Crystal; Symmetry; Case; Method; Remark; Result
surface-fluorinated (-111)-oriented monoclinic HfO2 (fluorine areal density 18.3 nm⁻²); -; "O atom (bonded to C and Si, and to Hf of the surface; one of 2 alike) of intact adsorbed Si(OEt)4, coverage 0.76 per nm²"; r2SCAN+rVV10; "the surface is metastable, as it has a lower form; a bond of the surface opens"; "bond distance R(O–C) 1.47 Å; bond distance R(O–Si) 1.66 Å; r(O_ads–Hf_surf) 2.28 Å; height above the topmost non-hydrogen atom of the adsorbate-free surface 1.8 Å"
adsorbed HfI4 on Si(111):H with every surface Si site bearing one H; -; coverage 0.87 per nm², intact; rev-vdW-DF2//r2SCAN+rVV10; not checked against measurements; E_slab+ads − E_slab − E_ads,free -0.43 eV
tungsten semicarbide; P-31m, No. 162; Li diffusion by exchange with a vacancy, on W's site, paired with a vacancy of W, rich limits set by the pure elements or spontaneous vacancies, ignoring other compounds; optB86b-vdW on r2SCAN geometries; "the same calculation in r2SCAN missed its lab check; diffusion in real samples may be far faster"; "E_a for diffusion, equilibrium c_v, W-rich 4.61 eV; E_a for diffusion, equilibrium c_v, C-rich 4.53 eV"
luzonite-type Ga0.75Al0.25As; -; W at the Ga position (W_{Ga}), an ordered alloy; G₀W₀@r2SCAN + r2SCAN relaxation energies; "spin-orbit coupling matters here, and is left out; less sure for a partly filled d or f shell; not converged with the cell's size; not checked against measurements"; (0/-1) thermodynamic transition level above the valence band edge 1.65 eV
ordered Hf0.5Zr0.5O2; Pc, No. 7; O vacancy defect next to Ga at the Hf position (Vac_{O}–Ga_{Hf}), on the O site with 2 Hf + 1 Zr neighbours at a mean 2.11 Å, net spin 0 μB at charge -1 and 1 μB at charge -2; HISS; "the host also self-traps holes; such values missed their lab check"; emission FWHM at 0 K for hole capture in charge state -2 0.40 eV
reaction MoO2Br2(g) + 2 (CH3)2NNH2(g) → MoN(s) + Br2(g) + 2 HCN(g) + 2 CO(g) + 7 H2(g) + 1/2 N2(g); -; -; rev-vdW-DF2; this method missed its lab check, putting depositions too far uphill; "reaction energy (electronic) 7.20 eV; free energy change of the reaction at 200 °C, 1 bar of each gas -0.50 eV; free energy change of the reaction at 300 °C, 1 bar of each gas -1.75 eV; free energy change of the reaction at 400 °C, 1 bar of each gas -3.01 eV"
amorphous In-Ga-Zn oxide (In:Ga:Zn = 1:4:1); -; "Zn atom (bonded to 4 O; 3.75 Å from the defect) at an O vacancy (charge 0; the missing O was bonded to 1 In, 1 Ga and 1 Zn; nearest metals Ga at 1.5 Å, In at 1.8 Å, Zn at 2.5 Å, Ga at 3.3 Å and Ga at 3.5 Å)"; r2SCAN meta-GGA; "not checked against measurements; a learned potential made the glass; with the core hole its sign may differ"; "initial-state zinc 1s core-electron binding energy minus its mean value in the film without defects -0.25 eV; initial-state contribution to the Zn 1s binding energy shift, referenced to the same atom with no defect present 0.06 eV"
polar orthorhombic (Pca21) Hf0.5Zr0.5O2 with Se on 6.25% of the anion sites; -; stress-free, one quasi-random Hf16Zr16O60Se4 cell, single domain, axis 1 the long one and 3 along the polarization as counted from fluorite; DFT (PBEsol); not checked against measurements; "piezoelectric constant e33 -0.90 C m⁻²; piezoelectric constant e31 -1.17 C m⁻²; piezoelectric constant e32 -2.54 C m⁻²; piezoelectric constant e15 -0.27 C m⁻²; piezoelectric constant e24 0.60 C m⁻²"